Computed values

rVV10 run on C20H8S2 (P21/c, no. 14), under 3 GPa pressure finished: conduction-band effective mass = 3.12 m₀
mBEEF run on C15H30InN3O3S3 (P-1, no. 2), under 1.5 GPa pressure (remark: doubtful) finished: conduction-band effective mass = 6.71 m₀
DFT-LDA run on W3Se2Te4 (P3m1) finished: conduction-band effective mass = 0.45 m₀
DFT-LDA run on C18H4F4N4S4 (P-1, no. 2), under 1.5 GPa pressure (remark: doubtful) finished: conduction-band effective mass = 1.84 m₀
MGGAC run on Pb4SnS3Se2 (I4/mmm, no. 139) finished: conduction-band effective mass = 0.17 m₀
DFT (PBEsol) run on Al2GeSe (I-42d), -2.4% biaxial strain in the (001) plane finished: conduction-band effective mass = 0.32 m₀
DFT-LDA run on C4H10Se (P21, no. 4) finished: conduction-band effective mass = 1.44 m₀
DFT (PBEsol) run on InLaS2 (R-3m, no. 166), +1.5% (0001) biaxial strain finished: conduction-band effective mass = 1.37 m₀
r2SCAN meta-GGA run on Ca2Bi2O7 (C2/m) finished: conduction-band effective mass = 0.43 m₀
r2SCAN+D3(BJ) run on C2Cl4N3P (Cmcm), at 1.5 GPa (remark: doubtful) finished: conduction-band effective mass = 3.25 m₀
r2SCAN meta-GGA run on C4H7BrINTe2 (Cc, no. 9) (remark: doubtful) finished: conduction-band effective mass = 2.59 m₀
r2SCAN+D3(BJ) run on Te2O2SeS (Pm) (remark: doubtful) finished: conduction-band effective mass = 0.27 m₀